First-principles data

According to DFT (r2SCAN), Ra3Tm4O9 (R-3) has a D_calc of 9.29 g/cc and an E_hull (compound itself excluded from the hull) of -30 meV/atom.

At the DFT (r2SCAN) level, U3Be2 (P6/mmm) shows a D_calc of 15.89 g/cc, an E_hull (compound itself excluded from the hull) of 202 meV/atom, an E_coh of 4.65 eV per atom and a Fermi-level density of states of 1.13 per eV per atom.

According to r2SCAN+rVV10, RhSeCl (P63mc) has a D_calc of 5.85 g/cc, an E_hull (compound itself excluded from the hull) of -56 meV/atom and an E_coh of 4.04 eV per atom.

At the DFT (PBE) level, Zr2Ti3ZnSb3 (P63/mcm) shows a D_calc of 7.21 g/cc, an E_hull (compound itself excluded from the hull) of 51 meV/atom, an E_coh of 4.71 eV per atom and a Fermi-level density of states of 0.63 per eV per atom.

According to DFT (r2SCAN), LuOs2In (Fm-3m) has a D_calc of 15.89 g/cc, an E_hull (compound itself excluded from the hull) of 517 meV/atom, an E_coh of 5.57 eV per atom and a Fermi-level density of states of 1.27 per eV per atom.

At the DFT (r2SCAN) level, Cu3ZrF13 (Cm) shows a D_calc of 3.78 g/cc, an E_hull (compound itself excluded from the hull) of 63 meV/atom and an E_coh of 3.99 eV per atom.

At the DFT (r2SCAN) level, ScBeAlC2 (P3m1) shows a D_calc of 3.37 g/cc and an E_coh of 5.87 eV per atom.

At the DFT (PBE) level, CuFeCl4 (P-42c) shows a D_calc of 2.66 g/cc, an E_hull (compound itself excluded from the hull) of -94 meV/atom and an E_coh of 3.12 eV per atom.

At the r2SCAN+rVV10 level, AgAuP3 (C2/m) shows a D_calc of 6.88 g/cc and an E_coh of 3.61 eV per atom.

According to DFT (PBE), TlYO2 (P63/mmc) has a D_calc of 7.83 g/cc, an E_hull (compound itself excluded from the hull) of 93 meV/atom and an E_coh of 5.46 eV per atom.

At the DFT (r2SCAN) level, U5B2C5 (Cmmm) shows a D_calc of 12.57 g/cc, an E_hull (compound itself excluded from the hull) of 29 meV/atom, an E_coh of 6.85 eV per atom and a Fermi-level density of states of 0.72 per eV per atom.

At the DFT (r2SCAN) level, BaReIr5P2 (I4/mmm) (no spin) shows a D_calc of 14.32 g/cc, an E_coh of 6.39 eV per atom and a Fermi-level density of states of 0.476 per eV per atom.

According to r2SCAN+rVV10, Li2BiO2I (Amm2) has a D_calc of 5.95 g/cc, an E_hull (compound itself excluded from the hull) of 50 meV/atom and an E_coh of 3.68 eV per atom.

As measured, HgBr2 (Cmc21) has a cohesive energy of 109.1 kcal/mol (298 K). As measured, HgBr2 (rhombic, Cmc21) has a density of 6.05 g/cm³. According to r2SCAN+rVV10, mercuric bromide (Pnma) has a D_calc of 6.29 g/cc, an E_hull (compound itself excluded from the hull) of 15 meV/atom and an E_coh of 1.76 eV per atom.

At the DFT (r2SCAN) level, chalcopyrite AuInSe2 shows a D_calc of 7.05 g/cc, an E_hull (compound itself excluded from the hull) of 87 meV/atom, an E_coh of 3.10 eV per atom and a Fermi-level density of states of 0.01 per eV per atom.

According to DFT (r2SCAN), SrCa2SnS4 (Pmn21) has a D_calc of 3.45 g/cc, an E_hull (compound itself excluded from the hull) of 40 meV/atom and an E_coh of 4.56 eV per atom.

In the lab, CsCaCl3 (Pm-3m) shows a density of 2.9 g/cm³. At the DFT (r2SCAN) level, cubic perovskite CsCaCl3 (Pm-3m) shows a D_calc of 2.93 g/cc, an E_hull (compound itself excluded from the hull) of -22 meV/atom and an E_coh of 3.95 eV per atom.

At the DFT (r2SCAN) level, EuAu4Ge2 (Cmmm) shows a D_calc of 12.87 g/cc, an E_hull (compound itself excluded from the hull) of 14 meV/atom, an E_coh of 3.77 eV per atom and a Fermi-level density of states of 0.43 per eV per atom.

According to r2SCAN+rVV10, MgPdI4 (Cm) has a D_calc of 4.78 g/cc, an E_hull (compound itself excluded from the hull) of 80 meV/atom and an E_coh of 2.68 eV per atom.

At the r2SCAN+rVV10 level, Cs2Al2Sb2O7 (P-3m1) shows a D_calc of 4.52 g/cc, an E_hull (compound itself excluded from the hull) of -32 meV/atom and an E_coh of 5.02 eV per atom.

At the DFT (PBE) level, LiCa2IO6 (R-3) shows a D_calc of 4.24 g/cc, an E_hull (compound itself excluded from the hull) of -111 meV/atom and an E_coh of 4.34 eV per atom.

According to DFT (r2SCAN), Cs2VO2(AsO4) (P21/m) has a D_calc of 4.17 g/cc, an E_hull (compound itself excluded from the hull) of -11 meV/atom and an E_coh of 4.71 eV per atom.

In experiments on AlPO4 (phase not stated), the density is 2.6 g/cm³ (298 K). At the DFT (r2SCAN) level, AlPO4 (I-4) shows a D_calc of 2.19 g/cc, an E_hull (compound itself excluded from the hull) of 7 meV/atom and an E_coh of 5.91 eV per atom.

According to DFT (PBEsol), Li5Cu9S9 (R3m) has a D_calc of 4.14 g/cc and a Fermi-level density of states of 0.47 per eV per atom.

According to DFT (r2SCAN), SrPb2TeO6 (R-3) has a D_calc of 7.79 g/cc, an E_hull (compound itself excluded from the hull) of 7 meV/atom and an E_coh of 4.36 eV per atom.

At the DFT (r2SCAN) level, Pb3Bi2Te6 (R-3m) shows a D_calc of 7.73 g/cc and an E_hull (compound itself excluded from the hull) of 1 meV/atom.

At the DFT (r2SCAN) level, ScNbGe (P4/nmm) shows a D_calc of 6.12 g/cc, an E_hull (compound itself excluded from the hull) of -28 meV/atom, an E_coh of 5.50 eV per atom and a Fermi-level density of states of 0.45 per eV per atom.

At the PBE+U level, Ra2FeTaO6 (P4/mmm) shows a D_calc of 8.72 g/cc.

At the DFT (PBE) level, LiMnNiGe (F-43m) shows a D_calc of 6.42 g/cc, an E_hull (compound itself excluded from the hull) of 32 meV/atom, an E_coh of 3.74 eV per atom and a Fermi-level density of states of 0.18 per eV per atom.

At the r2SCAN+rVV10 level, Tl2SnTe2 (R-3m) shows a D_calc of 7.79 g/cc, an E_hull (compound itself excluded from the hull) of 20 meV/atom and an E_coh of 2.94 eV per atom.

According to DFT (PBEsol), Mn4Al3Si5 (P4mm) has a D_calc of 5.19 g/cc and a Fermi-level density of states of 0.47 per eV per atom.

According to DFT (r2SCAN), NiMn2Cr2Se6 (R-3) has a D_calc of 5.74 g/cc, an E_hull (compound itself excluded from the hull) of 33 meV/atom and an E_coh of 3.79 eV per atom.